First-principles data

wurtzite AlN (space group P63mc), Hf on Al's site next to interstitial H, charge +1, spin 1/2, about Cs symmetry by HSE (remark: this charge is never the stable one) => net spin magnetization summed over all Al sites 0.06 electrons, net spin magnetization summed over all H sites 0.50 electrons, net spin magnetization summed over all Hf sites 0.02 electrons, net spin magnetization summed over all N sites 0.42 electrons
α-Al2O3 (space group R-3c), Mo on Al's site, charge -1, spin 1, about C3 symmetry by HSE => net spin magnetization summed over all Al sites 0.04 electrons, net spin magnetization summed over all Mo sites 1.59 electrons, net spin magnetization summed over all O sites 0.36 electrons